With HSE06, we obtain for N on O's site next to N on O's site in alpha-quartz GeO2 (space group P3121) (charge -1, spin 1/2, about C1 symmetry, nucleus: Ge with 1 N at 1.75 Å and 3 O at 1.77 to 1.79 Å, 4.39 Å from the atom with the most spin) (remark: this charge is never the stable one) a germanium-73 quadrupole coupling constant (QCC) of 59.0 MHz, a quadrupolar asymmetry parameter η<sub>Q</sub> of 0.18, an integrated spin magnetization in the atom's Voronoi volume of 0.009 electrons, a s-orbital spin population in the atom's PAW sphere of 0.003 electrons, an integrated p spin density inside the atomic PAW sphere of 0.005 electrons and a d-projected spin magnetization within the atom's PAW sphere of 0.002 electrons.